Calculated properties

Crystal  Symmetry  Method  Result
niobium monoarsenide (NbAs)  Cmcm  r²SCAN  elastic stiffness constant C44 68.1 GPa; elastic stiffness constant C55 116 GPa; elastic stiffness constant C66 110 GPa
BaRh6Si4  P-6m2  r²SCAN  elastic stiffness constant C11 287 GPa; elastic stiffness constant C12 114 GPa; elastic stiffness constant C13 151 GPa; elastic stiffness constant C33 282 GPa; elastic stiffness constant C44 97.7 GPa